Simulation summary

Task: estimate the ωB97M-V//ωB97X-D3(BJ) result for the gas-phase electron-impact dissociative ionization Ru(C6H6)2 + e⁻ → C6H6⁺ + Ru(C6H6) + 2e⁻ (remark: not checked against measurements).
Answer: 0 K thermochemical limit for the reaction 10.94 eV